Simulation summary

At the r2SCAN-D4//rev-vdW-DF2 level, solid Ni(C13H14) (C13H14 has SMILES c1c[cH-]c(CCCc2ccc[cH-]2)c1) (molecular crystal in the P21/c structure, primitive cell of 4 formula units) (remark: the same calculation in rev-vdW-DF2 missed its lab check on differences between like compounds) shows a static sublimation energy (no vibrations) of 89.7 kJ/mol, a sublimation enthalpy at 298 K (estimated as the static energy minus 2RT) of 84.7 kJ/mol and a D4 dispersion part of the static sublimation energy of 55.7 kJ/mol.
According to LAK on r2SCAN geometries, an O atom (neighbours Zn at 1.87 Å (which has 3 O), In at 2.08 Å (4 O), In at 2.17 Å (6 O); 2.66 Å from the defect) at an O vacancy (charge +1; the missing O was bonded to 2 In and 2 Zn; nearest metals In at 1.9 Å, Zn at 2.2 Å, In at 2.3 Å, Zn at 2.6 Å and In at 3.4 Å) in amorphous oxide with a metal composition of In:Ga:Zn = 4:2:3 (remark: not checked against measurements; a learned potential made the glass; this form is never the stable one in HSE06) has an isotropic ¹⁷O hyperfine coupling of -43.0 MHz, a principal ¹⁷O hyperfine value (smallest in size) of -31.9 MHz, a principal ¹⁷O hyperfine value (middle in size) of -32.1 MHz and a principal ¹⁷O hyperfine value (largest in size) of -65.1 MHz.
According to PBE0-D3(BJ)//ωB97X-D3(BJ), the gas-phase formation of Zn(CH3)Cl and SiH2ClCH3 from Zn(CH3)2 and SiH2Cl2 via ligand exchange (remark: not checked against measurements) has an activation enthalpy at 298 K (from separated reactants, singlet path) of 86.9 kJ/mol.
According to rev-vdW-DF2//r2SCAN+rVV10, the reaction Sr* + 2 F* + C2H6(g) → Sr vacancy + SrF(C2H5)(g) + HF(g) at a top Sr atom (originally bonded to 7 F) on SrF2(111) (1.29 nm² cell) (remark: r2SCAN+rVV10 missed its lab check on which materials etch) has an overall reaction energy per atom removed of 9.05 eV.
According to scalar-relativistic Hartree-Fock, an isolated neutral Cu–Ir atom pair (lowest-lying state found, measured from the free-atom dissociation limit) (remark: not checked against measurements; lacks spin-orbit coupling, which matters here) has an interaction energy (1 Å apart) of 159.0 eV, an interaction energy (1.1 Å apart) of 99.29 eV, an interaction energy (1.2 Å apart) of 62.85 eV, an interaction energy (1.3 Å apart) of 40.52 eV, an interaction energy (1.4 Å apart) of 26.62 eV and an interaction energy (1.5 Å apart) of 17.81 eV.
According to ωB97M-V//ωB97X-D3(BJ), gaseous CuClBr (name: bromochlorocopper) (remark: not checked against measurements) has an adiabatic ionization energy (the cation is rearranged) of 10.00 eV.
At the PBE0-D3(BJ) on r2SCAN+rVV10 geometries level, the reaction Si-N + HF → Si-F + H-N of one molecule with one Si-N bond in Si44N62H26 supercell representing amorphous SiN:H with 20 at% H (at one 1.78 Å bond chosen for a low-lying TS, where the attacked Si has 4 N neighbors and the leaving N has 1 H and 2 Si, at 112° and 133° to the bond) (remark: barely checked against measurements; the glass is a bond-switching model; probably about 0.2 eV too low, to judge by coupled cluster on molecules; the highest of 2 saddles; the attacked bond doesn't fully break; a higher saddle may lie on the way) shows a transition-state energy (relative to the free gas and the empty glass) of -0.26 eV and an activation barrier (from the molecule's lowest state beside the bond) of 0.28 eV.
According to HSE06, interstitial H near the interface of SiO2 on Si(110) (7.7 Å into the Si from interface 1, bonded to 2 Si at charge +1, bonded to 1 Si at charge -1) (remark: one site in one model; a metastable level; this method missed its lab check) has a transition level above valence band of amorphous SiO2 (0/-1) of 4.16 eV and a transition level below conduction band of amorphous SiO2 (0/-1) of 3.31 eV.